Simulation summary

Crystal & System & Theory & Remark & Result \\
\hline
product state of Ru(chd)(CO)3 → Ru(chd)(CO)2* + CO on amorphous HfO2 with 6.7 OH per nm² & reaction Ru(chd)(CO)2* + H2 → Ru(chd)(CO)2(H2) (which leaves the surface), 1.19 nm² cell & rev-vdW-DF2//r²SCAN+rVV10 & not checked against measurements; one patch of a glass that a learned potential made & transition-state energy relative to the adsorbed state 0.51 eV; apparent barrier (transition state vs. separated reactants) 0.42 eV; energy change of reaction from isolated reactants to adsorbed products -0.02 eV; ΔE, separated reactants → separated products 0.71 eV; desorption energy of the gaseous by-product 0.73 eV \\
bare Ru(0001) & reaction C5H14NSi* → CH2* + C4H12NSi* at a full inhibitor layer of (dimethylamino)trimethylsilane (bound by SiMe3(NMe2) → SiC5H14N* + ½ H2; 1.9 per nm²), 1.57 nm² cell & optB88-vdW//r²SCAN+rVV10 & r2SCAN+rVV10 missed its lab check on layers' densities and losses; a lower path may exist & energy barrier to reaction 0.30 eV \\
β-Si3N4(0001) with 6.0 Si-H/nm² and 6.0 NH/nm² & reaction N-H* + Hf(NMe2)4 → N-Hf(NMe2)3* + HNMe2 (Hf(NMe2)4 = tetrakis(dimethylamido)hafnium), 1.50 nm² cell & HSE06-D3(BJ)//r²SCAN+rVV10 & r2SCAN+rVV10 missed its lab check on barriers & transition-state energy relative to the adsorbed state 0.92 eV; apparent barrier (transition state vs. separated reactants) -0.07 eV \\
clean W(110) surface & reaction C3H7O* + H2O → iPrOH + OH* at a full inhibitor layer of isopropanol (bound by iPrOH → C3H7O* + ½ H2; 4.0 per nm²), 1.48 nm² cell & optB88-vdW//r²SCAN+rVV10 & r2SCAN+rVV10 missed its lab check on layers' densities and losses; includes a rearrangement of the surface; the top comes before the co-reactant splits & transition-state energy relative to the adsorbed state 0.20 eV \\
clean TiN (100) facet & reaction [C7H8N]* + MoCl5 → Cl* + [C7H8N]MoCl4 at a full inhibitor layer of p-toluidine (bound by toluidine → C7H8N* + ½ H2; 5.6 per nm²), 1.78 nm² cell & rev-vdW-DF2//r²SCAN+rVV10 & not checked against measurements; from a constrained structure, not a true saddle; the adsorbed precursor is ionized, so this holds only at about one per cell & transition-state energy relative to the adsorbed state 7.99 eV \\
(110) face of silicon in which every outermost atom carries one hydrogen atom & reaction Si-H* + Hf(MeCp)2Me(OMe) → Si-Hf(MeCp)2(OMe)* + CH4 (Hf(MeCp)2Me(OMe) = methoxo(methyl)bis(methylcyclopentadienyl)hafnium), 1.25 nm² cell & optB88-vdW//r²SCAN+rVV10 & r2SCAN+rVV10 missed its lab check on barriers & transition-state energy relative to the adsorbed state 1.53 eV; apparent barrier (transition state vs. separated reactants) 0.71 eV \\
bare Cu(111) & reaction Mo(PhEt)2 → MoC8H10* + C8H10* (Mo(PhEt)2 = bis(ethylbenzene)molybdenum), 1.48 nm² cell & RPBE//r²SCAN+rVV10 & r2SCAN+rVV10 missed its lab check on barriers; crowded by its periodic images; the adsorbed molecule is an ion; the path was followed in a higher electronic state; the saddle may be that of another motion & transition-state energy relative to the adsorbed state 2.42 eV \\
hydroxylated monoclinic ZrO2(-111), with 4.5 bridging OH per nm², carrying the product of O-H* + MoO2(acac)2 → O-MoO2(acac)* + Hacac & reaction MoO2(acac)* + H2 → MoHO2* + Hacac, 1.33 nm² cell & r²SCAN+rVV10 & not checked against measurements & transition-state energy relative to the adsorbed state 1.51 eV; apparent barrier (transition state vs. separated reactants) 1.33 eV; energy change of reaction from isolated reactants to adsorbed products 0.75 eV; ΔE, separated reactants → separated products 1.62 eV; desorption energy of the gaseous by-product 0.87 eV \\